[rev-vdW-DF2] CH3C(O)CHCCH adsorbed on the Mo(321) surface: total net Bader charge summed over the adsorbate atoms = -1.67 e, adsorption-induced work function change at a coverage of one adsorbate per 1.11 nm² = -0.43 eV, upper end of the adsorbate's harmonic vibrational spectrum = 3050 1/cm
[rev-vdW-DF2] Ru(PF2)2 adsorbed on the Ru(0001) surface: total net Bader charge summed over the adsorbate atoms = -0.24 e, adsorption-induced work function change at a coverage of one adsorbate per 1.02 nm² = 0.19 eV, upper end of the adsorbate's harmonic vibrational spectrum = 753 1/cm